Computed values

With rev-vdW-DF2, we obtain for BTe [#42] (applied [010]–[100] shear of +2.25%) an energy relative to the unstrained cell of 0.548 meV/atom and a shear stress of 0.374 GPa.

Calculations on WNiAl [#65] with SevenNet-l3i5 (machine-learned potential) (remark: doubtful: it relaxed to a cell whose proportions differ from the given one's by over 8%) yield a formation energy of -0.16 eV per atom.

With vdW-DF-C09, we obtain for SrIr2Si2 [#139] (uniaxial strain ∥ [100]: -3%) a volume of 17.3 Å³ per atom.

Calculations on Zn2P2O7 [P21/c] with DFT (PBEsol) (remark: doubtful) yield a hole mass (harmonic mean over directions) of 1.894 m_e.

Calculations on ordered ZrI2.5Br0.5 [#38] with B3LYP yield a calculated band gap of 0.97 eV.

With DFT (PBEsol), we obtain for Co3PtNi2 [#141] (under biaxial strain of +2.4% in the (001) plane, other dimensions fixed) a magnetic moment of 1.16 μB per atom.

With EAM (force field), we obtain for Co4NiCu5 [Cm] (+2.4% biaxial strain in the (100) plane, other dimensions held) an energy relative to the unstrained cell of 12.25 meV/atom and a mean in-plane stress, positive in tension of 6.698 GPa.

With DFT (PBEsol), we obtain for ordered In0.75Ga0.25As0.75P0.25 [#123] ((001) biaxial strain, ε = -1.2%) a density of states within about 0.2 eV of the Fermi level of 0.521 states/eV per atom, an energy relative to the unstrained cell of 3.742 meV/atom and a mean in-plane stress, positive in tension of -2.290 GPa.

With TM, we obtain for LaCuO3 [#40] (remark: doubtful: the cell isn't fully relaxed) a calculated smallest direct gap of 1.158 eV.

With HSE06 hybrid DFT, we obtain for Sn3S4Te2 [#164] a calculated band gap of 0.00 eV.

Calculations on Nb2O5 [#12] (applied [100]–[010] shear of +1.12%) with DFT (PBEsol) yield an electron effective mass of 0.72 electron masses. In experiments on unstrained Nb2O5 (phase not stated), the electron mass is 3 m_e (density-of-states).

Calculations on Cs2ZnSi [#63] (under biaxial strain of -3% in the (001) plane, other dimensions fixed) with DFT (PBEsol) yield an electron effective mass of 0.53 electron masses.